Simulation summary

Task: estimate the r2SCAN+rVV10 result for Pb4SeSTe2 in P2/m, no. 10 (remark: doubtful: it includes the strain energy of another functional's geometry).
Answer: Pb2SeTe–Pb2STe mixing energy (R-3m endmembers as reference) 2.597 meV per atom